First-principles data

## wurtzite GaN in P63mc, Ge on Ga's site next to interstitial F, charge +1, spin 1/2, about C1 symmetry, nucleus: Ga with 4 N at 1.89 to 1.95 Å, 1.89 Å from the atom with the most spin
r2SCAN on HSE06 geometries results
remark: this charge is never the stable one
e²qQ/h for ⁶⁹Ga: 17.7 MHz
N↑ − N↓ in the atom's Voronoi cell: -0.005 electrons

## beta-Ga2O3 in C2/m, Li on Ga's site next to interstitial H, charge +1, spin 1, on the Ga site with 4 O at a mean 1.84 Å, about Cs symmetry, nucleus: Ga with 6 O at 1.93 to 2.07 Å, 2.0 Å from the atom with the most spin, mean of 2 alike
HSE results
e²qQ/h for ⁶⁹Ga: 11.0 MHz
quadrupolar asymmetry parameter η_Q: 0.68
N↑ − N↓ in the atom's Voronoi cell: -0.006 electrons
spin-up minus spin-down s occupation in the atom's PAW sphere: -0.004 electrons
atomic p spin population ρ_p (PAW sphere): -0.006 electrons